DFT results

tantalum tungsten molybdenum carbide (Ta2WMoC2) (Pm) by PET-OMat-S (machine-learned potential) => Hill-averaged shear modulus G_H 123.1 GPa, Hill Young's modulus E_H 319.1 GPa, VRH Poisson's ratio 0.296, aggregate compressional wave velocity V_P 5.529 km s⁻¹, transverse elastic wave velocity in the polycrystal 2.977 km s⁻¹, θ_D^el 418.0 K
In6PSb3As2 (C2) by PET-MAD-S 1.6 (machine-learned potential) => Hill-averaged shear modulus G_H 22.61 GPa, Hill Young's modulus E_H 58.94 GPa, maximum zone-centre vibrational frequency of the computational cell 289.6 cm-1, alloy formation enthalpy from the C222 parent compounds In6PAs5 and In6PSb5 12.11 meV/atom, VRH Poisson's ratio 0.303, empirical-model Hv 3.414 GPa
ZrCuAg intermetallic (P4/nmm) by MACE-MPA-0 (machine-learned potential) (remark: doubtful: it relaxed to a cell whose proportions differ from the given one's by over 8%) => Hill-averaged shear modulus G_H 29.72 GPa, Hill Young's modulus E_H 80.44 GPa, elastic modulus C11 126.6 GPa, elastic modulus C12 77.36 GPa, elastic modulus C13 84.67 GPa, elastic modulus C33 91.47 GPa
K3AlP2 (Ibam) by PET-OMAD-S (machine-learned potential) => Hill-averaged shear modulus G_H 12.43 GPa, Hill Young's modulus E_H 31.23 GPa, VRH Poisson's ratio 0.256, aggregate compressional wave velocity V_P 4.338 km s⁻¹, transverse elastic wave velocity in the polycrystal 2.484 km s⁻¹, θ_D^el 269.5 K
Sn2Ca2SiP (P4mm) by PET-MAD-S 1.6 (machine-learned potential) => Hill-averaged shear modulus G_H 20.12 GPa, Hill Young's modulus E_H 51.92 GPa, elastic modulus C11 61.48 GPa, elastic modulus C12 51.29 GPa, elastic modulus C13 14.60 GPa, elastic modulus C33 88.00 GPa
In3As2P (I-4m2) by PET-OMAD-S (machine-learned potential) => Hill-averaged shear modulus G_H 26.67 GPa, Hill Young's modulus E_H 69.03 GPa, elastic modulus C11 98.41 GPa, elastic modulus C12 24.76 GPa, elastic modulus C13 44.55 GPa, elastic modulus C33 78.69 GPa
GaBAsSb (Cc) by GGA-PBEsol => Hill-averaged shear modulus G_H 59.74 GPa, Hill Young's modulus E_H 145.1 GPa, VRH Poisson's ratio 0.215, empirical-model Hv 9.020 GPa, aggregate compressional wave velocity V_P 5.333 km s⁻¹
Mo3S3Se2Te (P3m1) by rVV10 => Hill-averaged shear modulus G_H 31.16 GPa, Hill Young's modulus E_H 77.95 GPa, elastic modulus C11 170.9 GPa, elastic modulus C12 43.30 GPa, elastic modulus C13 18.32 GPa, elastic modulus C33 51.98 GPa
AlPb3 intermetallic (Pm-3m) by PET-OMAD-S (machine-learned potential) => Hill-averaged shear modulus G_H 8.30 GPa, Hill Young's modulus E_H 23.41 GPa, maximum zone-centre vibrational frequency of the computational cell 93.66 cm-1, enthalpy of mixing ΔH_mix with respect to pure Fm-3m lead and Fm-3m aluminum 166.5 meV/atom, VRH Poisson's ratio 0.410, aggregate compressional wave velocity V_P 2.360 km s⁻¹
BeCu2Br4 (I-42m) by PET-OMat-S+D3(BJ) (machine-learned potential) => Hill-averaged shear modulus G_H 12.31 GPa, Hill Young's modulus E_H 32.73 GPa, elastic modulus C11 42.05 GPa, elastic modulus C12 20.93 GPa, elastic modulus C13 29.89 GPa, elastic modulus C33 46.40 GPa
MgHgSe2 (C2/m) by GGA-PBEsol => Hill-averaged shear modulus G_H 13.30 GPa, Hill Young's modulus E_H 34.25 GPa, VRH Poisson's ratio 0.287, aggregate compressional wave velocity V_P 2.601 km s⁻¹, transverse elastic wave velocity in the polycrystal 1.421 km s⁻¹
Sr2SiO4 (I4/mmm) by rigid-ion Morse (force field) => Hill-averaged shear modulus G_H 54.21 GPa, Hill Young's modulus E_H 143.1 GPa, elastic modulus C11 162.1 GPa, elastic modulus C12 103.5 GPa, elastic modulus C13 116.3 GPa, elastic modulus C33 210.8 GPa